First-principles data

| compound | symmetry | case | theory | remark | result |
|---|---|---|---|---|---|
| monoclinic CaCdNb4O12 | No. 12 | -1.5% [010] uniaxial strain | r2SCAN meta-GGA | doubtful | hole mass (harmonic mean over directions) 1.713 m_e |
| Ba3P2O2S6 | P-3m1 | - | DFT (PBEsol) | doubtful | hole mass (harmonic mean over directions) 0.701 m_e |
| orthorhombic potassium hydrogen sulfide | No. 26 | - | DFT (PBEsol) | doubtful | hole mass (harmonic mean over directions) 4.197 m_e |
| rhombohedral SrPtCl6 | No. 166 | - | DFT-LDA | doubtful | hole mass (harmonic mean over directions) 2.853 m_e |
| In3Al2P3Sb2 | Imm2 | -1% uniaxial strain along [100] | r2SCAN meta-GGA | - | hole mass (harmonic mean over directions) 0.202 m_e; energy relative to the unstrained cell 0.791 meV/atom; uniaxial stress, positive in tension -0.943 GPa |
| trigonal Sc2GaF9 | No. 164 | -3.6% [0001] uniaxial strain | r2SCAN meta-GGA | doubtful | hole mass (harmonic mean over directions) 3.149 m_e |
| monoclinic MgGa2Se2S2 | No. 5 | - | mTASK | doubtful | hole mass (harmonic mean over directions) 0.752 m_e |
| triclinic C8H6N2O2Se4 | No. 2 | in the C8H6N2O2S4 lattice | rVV10 | - | hole mass (harmonic mean over directions) 0.295 m_e |
| monoclinic Y4Hf3Ge3O18 | No. 8 | - | vdW-DF3-opt1 | doubtful | hole mass (harmonic mean over directions) 1.560 m_e |
| InNbO4 | P2/c | - | r2SCAN meta-GGA | doubtful | hole mass (harmonic mean over directions) 1.973 m_e |
| SiSe2 | Ibam | +1.5% uniaxial strain along [100], other dimensions held | N12 | - | hole mass (harmonic mean over directions) 1.667 m_e |
| C2HgN2Se2 | P21/c | -3% uniaxial strain along [010], other dimensions held | r2SCAN+D3(BJ) | - | hole mass (harmonic mean over directions) 1.112 m_e; energy relative to the unstrained cell 1.241 meV/atom; uniaxial stress, positive in tension -0.656 GPa |
| tetragonal AgAlGeS4 | No. 82 | -2% [001] uniaxial strain | r2SCAN meta-GGA | - | hole mass (harmonic mean over directions) 1.248 m_e; median energy of the optical transitions 6.471 eV; energy relative to the unstrained cell 0.666 meV/atom; uniaxial stress, positive in tension -0.434 GPa |
| SrBiFeNbO6 | R3 | - | r2SCAN meta-GGA | doubtful | hole mass (harmonic mean over directions) 5.559 m_e |
| triclinic C18H12N4 | No. 2 | biaxially strained by +3% in the (001) plane, cell otherwise fixed | HSE06+D3 | doubtful | hole mass (harmonic mean over directions) 1.237 m_e |
| orthorhombic C5H7Br2N5 | No. 62 | - | DFT-LDA | doubtful | hole mass (harmonic mean over directions) 3.234 m_e |
| C2H2Cl4 | P21/c | - | HSE06+D3 | doubtful | hole mass (harmonic mean over directions) 4.160 m_e |
| orthorhombic ordered Mg0.4Zn0.6S | No. 44 | - | MVS | - | hole mass (harmonic mean over directions) 0.581 m_e |
| LiIn3P2Te2 | P-4m2 | - | DFT (PBEsol) | - | hole mass (harmonic mean over directions) 0.225 m_e; shear modulus (Hill average) 16.34 GPa; Young's modulus (Hill average) 43.26 GPa; elastic constant C11 80.84 GPa; elastic constant C12 17.72 GPa |
| trigonal In3Y4BN8 | No. 156 | under 10 GPa | HLE17 | doubtful | hole mass (harmonic mean over directions) 6.145 m_e |
| orthorhombic MgV2O5 | No. 63 | under 6 GPa | DFT (PBEsol) | - | hole mass (harmonic mean over directions) 4.232 m_e |
| tetragonal LiCuHgSiS4 | No. 82 | - | DFT-LDA | - | hole mass (harmonic mean over directions) 0.660 m_e; shear modulus (Hill average) 23.05 GPa; Young's modulus (Hill average) 62.44 GPa; elastic constant C11 95.73 GPa; elastic constant C12 66.76 GPa |
| rhombohedral Pb2ScBiO6 | No. 148 | - | r2SCAN meta-GGA | doubtful | hole mass (harmonic mean over directions) 1.601 m_e |
| tetragonal iron trigallide | No. 136 | +1.5% [100] uniaxial strain | r2SCAN meta-GGA | - | hole mass (harmonic mean over directions) 1.656 m_e; energy relative to the unstrained cell 1.839 meV/atom; uniaxial stress, positive in tension 2.597 GPa |